Simulation summary

r²SCAN+rVV10 predicts that intact Hf–O bond near the amorphous HfO2/amorphous InGaZn4O7 interface (0.9 Å into the amorphous HfO2 from interface 1, total charge 0, reaction: Hf-O + H2 → Hf-H + H-O) (remark: one path at one site in one model; the reactants have a lower arrangement; not checked against measurements) has an activation barrier in the forward direction of 0.23 eV and a ΔE = E_final − E_initial of -0.59 eV.
HISS predicts that V_O near the a-Al2O3/a-InGaZnO4 interface (2.4 Å into the amorphous InGaZnO4 from interface 1, total charge +2, reaction: H in the O vacancy + H on a nearby anion → the vacancy + H2) (remark: one path at one site in one model; the reactants have a lower arrangement; not checked against measurements) has an activation barrier in the forward direction of 1.26 eV and a ΔE = E_final − E_initial of 0.92 eV.